Calculated properties

formula & case & method & remark & pre-reaction adsorption energy (negative = energetically favorable) [eV] \\
\hline
hydroxylated α-cristobalite SiO₂(101) (single silanols, 4.9 OH/nm²) & reaction Sn-O-H* + InMe3 → Sn-O-InMe2* + CH4 (next cycle's ligand exchange; following O-H* + SnCl4 → O-SnCl3* + HCl and then O-SnCl3* + H2O → O-SnCl2(OH)* + HCl and then O-SnCl2(OH)* + H2O → O-SnCl(OH)2* + HCl and then O-SnCl(OH)2* + H2O → O-Sn(OH)3* + HCl; the grafted Sn is bonded to one O and one OH of the surface), A_cell = 1.63 nm² & HSE06-D3(BJ)//r2SCAN+rVV10 & not checked against measurements; the starting surface has a lower form & -0.98 \\